[rVV10] C29H23OP (No. 9), P = 1 GPa (remark: without LO-TO splitting): maximum zone-center phonon frequency (no LO-TO splitting) = 3156 cm-1
[Stillinger-Weber (force field)] Zn2CdHg2Se2Te3 (P1), Cm order with 46% unlike pairs: energy per atom referenced to the Cm-ordered phase with 54% unlike pairs = -4.328 meV per atom
[revTPSS] BaAuSn3 (I4mm), -3% biaxial strain in the (001) plane, other dimensions held: DOS within ~0.2 eV of EF = 0.220 states/eV per atom
[GLLB-SC] thallium gallium fluoride TlGaF6 (No. 148), (0001) biaxial strain, ε = -1.5%: conduction-band effective mass = 0.69 m_e